DFT results

## AuPdCa [C2/m, monoclinic], neutral Au-on-Ca antisite, 36-atom cell
r2SCAN+D3(BJ) results
density of states within about 0.4 eV of the Fermi level: 0.330 states/eV per atom